Compound; Space group; Functional; Result
Cs2S2O3·H2O; C2/m, monoclinic; r2SCAN+rVV10; "self-trapped hole level depth 1.48 eV; self-trapped hole (STH) binding energy 0.65 eV"
hBN with C on B(0,0) B(1,1) B(2,0) N(0,-1) N(0,0) N(1,1) at (+1, 0)% strain; -; r2SCAN Berry phase and orbital centroids; difference dipole moment 19.5 D